GGA-PBEsol predicts that Cs3AuGe4 (space group Pmmn) has an electron band mass of 0.92 m₀.
LDA gives ordered In0.5Al0.5Te (space group Pnma, no. 62) a formation energy of -0.27 eV per atom.
mTASK predicts that Fe2PtCo3Ir2 (space group Pmmm, no. 47) (fixed Fe2PtPd3Ir2 cell) has a net spin moment of 1.89 μ_B/atom.
r²SCAN gives Li2Ga2SiS6 (space group Cc, no. 9) an average volume per atom of 20.8 Å³/atom.